PdNiSi2 in P21/m | DFT (PBE) | distance from palladium to the closest atom in its first coordination shell: 2.450 Å | maximum distance from Pd to its first-shell neighbors: 2.875 Å
Co1 Cu1 Mo1 Ni1 in I-4m2, +1.5% shear strain between [110] and [001] | PET-MAD-S 1.6 (machine-learned potential) | energy difference ΔE with respect to the unstrained lattice: 0.914 meV/atom | shear stress component: 1.711 GPa
SrCaCr2O5 in Pmmm | DFT (PBEsol) (remark: not the ground state) | density of states within about 0.2 eV of the Fermi energy: 0.650 states/eV per atom | spin polarization near the Fermi level: 87.97 %
SnGeO4 in Pmn21, +2% biaxial strain in the (010) plane | GW (G0W0@PBE) | calculated E_gap: 1.63 eV
Mo1 W7 in C2/m, +1.2% biaxial strain in the (001) plane | SCAN | density of states within about 0.2 eV of the Fermi energy: 0.448 states/eV per atom
half-Heusler ZrPtSn | DFT (PBEsol) | bulk modulus B_0: 149 GPa
rutile vanadium(IV) oxide in P42/mnm | revTPSS | density of states within about 0.2 eV of the Fermi energy: 0.445 states/eV per atom | spin polarization near the Fermi level: 99.17 % | largest local magnetic moment (spin contribution): 1.037 μ_B
Ge7 Si4 Sn1 in Cm, -0.75% biaxial strain in the (010) plane | DFT (PBE) | unit-cell parameter a: 14.95 Å | b lattice parameter: 4.056 Å | lattice constant c: 9.584 Å | ρ_calc: 4.393 g cm⁻³ | mean nearest-neighbour (NN) spacing: 2.429 Å | distance from silicon to the closest atom in its first coordination shell: 2.359 Å
Si2 Ti1 Zr1 in Pmc21, +2.4% biaxial strain in the (001) plane, other dimensions held | DFT (PBEsol) | mean nearest-neighbour (NN) spacing: 2.575 Å | distance from silicon to the closest atom in its first coordination shell: 2.469 Å | maximum distance from Si to its first-shell neighbors: 2.884 Å
Mo3 S6 Se2 W1 in Cm, at 2 GPa | r2SCAN+rVV10 | calculated direct band gap: 1.545 eV
AlSe, sheet | DFT-LDA | in-plane ⟨Y_2D⟩: 31.83 N/m
Co1 Mg1 O2 in Pmn21, -1% biaxial strain in the (010) plane | DFT (PBEsol) | volume per atom: 11.5 Å3/atom